First-principles data

Co3Al2Si (space group P4/mmm) was studied in SevenNet-0 (machine-learned potential), where its lowest q = 0 optical phonon frequency ν_opt (minus sign if imaginary) equals 131.7 cm⁻¹. Hg3STeSe (space group Cc) was studied in HSE06, where its energy relative to the composition-weighted average of Hg3SSe2 and Hg3STe2 in their Cc forms equals 3.334 meV/atom. Hf5Zn (space group P4/mmm) was studied in PBEsol, where its average volume per atom equals 20.3 A^3/atom. TlCdAsCl6 (space group P312) was studied in MACE-MPA-0 (machine-learned potential), where its Voigt–Reuss–Hill shear modulus equals 5.53 GPa, its E_VRH equals 14.81 GPa, its c11 equals 31.02 GPa, its c12 equals 15.75 GPa, its c13 equals 10.10 GPa and its c33 equals 15.63 GPa.